Simulation summary

[GGA-PBEsol] HfNbTi2N4 (I4/mmm): density of states within about 0.2 eV of the Fermi energy = 0.432 states/eV per atom, modulus of rigidity (Hill average) = 177.5 GPa, aggregate Young's modulus Y (VRH) = 445.1 GPa, second-order elastic constant C11 = 652.2 GPa, second-order elastic constant C12 = 128.3 GPa, second-order elastic constant C13 = 120.1 GPa